First-principles data

monoclinic ordered Ba0.5Sr0.5ZrO3 in Pm by GGA-PBE (remark: doubtful) => harmonic mean of the directional hole effective masses 1.328 m_0
monoclinic cadmium lead sulfide Cd5PbS6 in Cm by r²SCAN (remark: doubtful) => harmonic mean of the directional hole effective masses 1.502 m_0
Pb3HfZr2O9 in P3m1 by r²SCAN => harmonic mean of the directional hole effective masses 0.869 m_0
monoclinic ordered In0.5Al0.5BN2 in Pm, +3% biaxial strain in the (010) plane, other dimensions held by r²SCAN (remark: doubtful) => harmonic mean of the directional hole effective masses 0.478 m_0
MgZnO2 in Pmn21, +3% uniaxial strain along [010] by PBE+D3(BJ) (remark: doubtful) => harmonic mean of the directional hole effective masses 0.927 m_0
orthorhombic ZrSiO4 in Cmmm, on the lattice of ZrGeO4 by PW91 => harmonic mean of the directional hole effective masses 1.712 m_0
monoclinic Ag2CO3 in P21/m, -1.6% uniaxial strain along [010] by GGA-PBEsol (remark: doubtful) => harmonic mean of the directional hole effective masses 1.064 m_0
BaPbTi2O6 in Pmm2 by GGA-PBEsol (remark: doubtful) => harmonic mean of the directional hole effective masses 0.882 m_0
tetragonal ordered Ba0.5Sr0.5TiO3 in P4/mmm, +1% uniaxial strain along [001] by GGA-PBE (remark: doubtful) => harmonic mean of the directional hole effective masses 1.208 m_0
trigonal Ga2BP3 in P3m1 by DFT-LDA => harmonic mean of the directional hole effective masses 0.235 m_0
monoclinic SnSi2C3 in Cm, +0.75% biaxial strain in the (001) plane by GGA-PBE => harmonic mean of the directional hole effective masses 0.443 m_0, strain energy per atom 1.888 meV per atom, mean in-plane stress σ∥ (positive = tensile) 3.202 GPa
monoclinic sodium zinc oxide Na2Zn2O3 in P21/c, -3.6% biaxial strain in the (100) plane by GGA-PBEsol => harmonic mean of the directional hole effective masses 0.694 m_0, strain energy per atom 13.56 meV per atom, mean in-plane stress σ∥ (positive = tensile) -4.117 GPa
orthorhombic TiGeSi2O8 in Immm, -2% biaxial strain in the (100) plane by GGA-PBEsol => harmonic mean of the directional hole effective masses 1.357 m_0, strain energy per atom 10.29 meV per atom, mean in-plane stress σ∥ (positive = tensile) -9.490 GPa
3R-MoSSe, -1% biaxial strain in the (0001) plane by GFN1-xTB (tight binding) (remark: doubtful: it relaxed to a cell whose proportions differ from the given one's by over 8%) => harmonic mean of the directional hole effective masses 1.217 m_0, strain energy per atom 2.033 meV per atom, mean in-plane stress σ∥ (positive = tensile) -1.754 GPa
monoclinic ordered Ga0.75Al0.25P0.75As0.25 in Cm, +1.5% biaxial strain in the (010) plane by GGA-PBEsol => harmonic mean of the directional hole effective masses 0.187 m_0, strain energy per atom 4.797 meV per atom, mean in-plane stress σ∥ (positive = tensile) 2.540 GPa
monoclinic CdBiO2Cl in P21/m, -0.5% uniaxial strain along [001] by PBE+D3 (remark: doubtful) => harmonic mean of the directional hole effective masses 1.441 m_0
rhombohedral gallium indium oxide GaInO3 in R32 by GGA-PBEsol (remark: doubtful) => harmonic mean of the directional hole effective masses 2.447 m_0
InAlSb2 in P-4m2, +1.6% uniaxial strain along [001] by r²SCAN => harmonic mean of the directional hole effective masses 0.118 m_0, strain energy per atom 1.272 meV per atom, axial stress under uniaxial loading (tensile positive) 0.808 GPa
Ge3Si11 in R3m, +1% uniaxial strain along [0001], other dimensions held by GGA-PBEsol (remark: doubtful: the gap is so narrow that the bands may be inverted) => harmonic mean of the directional hole effective masses 0.181 m_0
cubic ordered Sr0.5Ca0.5SnO3 in Fm-3m by GGA-PBE (remark: doubtful) => harmonic mean of the directional hole effective masses 1.029 m_0
hexagonal zinc oxide ZnO in P63mc by r²SCAN => harmonic mean of the directional hole effective masses 0.535 m_0 [observed: ZnO (wurtzite, P63mc): hole mass 0.59 m_e (single value)]
Sr2ScNbO6 in I4/mmm by WC (remark: doubtful) => harmonic mean of the directional hole effective masses 1.228 m_0
cubic perovskite PbSnO3 in Pm-3m, at 9 GPa by DFT-LDA (remark: doubtful) => harmonic mean of the directional hole effective masses 1.366 m_0
trigonal ordered In0.75Ga0.25Se0.75S0.25 in P3m1 by PBE+D3(BJ) => harmonic mean of the directional hole effective masses 0.146 m_0, Voigt–Reuss–Hill shear modulus 16.13 GPa, VRH Young's modulus 40.75 GPa, C11 70.65 GPa, C12 24.11 GPa
anatase-type ZrO2 in I41/amd, -2% biaxial strain in the (110) plane by GGA-PBE (remark: doubtful) => harmonic mean of the directional hole effective masses 1.758 m_0
rutile ZnF2, -0.8% uniaxial strain along [100] by mBJ => harmonic mean of the directional hole effective masses 2.748 m_0
rhombohedral cesium manganese chloride CsMnCl3 in R-3m, -1.5% uniaxial strain along [1-100] by GGA-PBEsol (remark: not the ground state; doubtful) => harmonic mean of the directional hole effective masses 1.382 m_0
tetragonal BaTiO3, +1% uniaxial strain along [100], other dimensions held by optB86b-vdW (remark: doubtful) => harmonic mean of the directional hole effective masses 1.238 m_0
orthorhombic hafnium oxide HfO2 in Pca21, -1% biaxial strain in the (001) plane by GGA-PBEsol => harmonic mean of the directional hole effective masses 2.027 m_0, mean in-plane stress σ∥ (positive = tensile) -5.135 GPa
rhombohedral MnSiCl6 in R3 by rev-vdW-DF2 (remark: doubtful) => harmonic mean of the directional hole effective masses 4.891 m_0
tetragonal ordered SrHf0.5Ti0.5O3 in I4/m by GGA-PBE (remark: doubtful) => harmonic mean of the directional hole effective masses 2.129 m_0
MgCdSnGeO6 in R3, +2% uniaxial strain along [1-100] by GGA-PBEsol => harmonic mean of the directional hole effective masses 1.993 m_0, strain energy per atom 3.203 meV per atom, axial stress under uniaxial loading (tensile positive) 4.632 GPa